Computed values

Al2Ga3N4P (Imm2) by r²SCAN (remark: doubtful) → hole mass (harmonic mean over directions) 0.378 m_e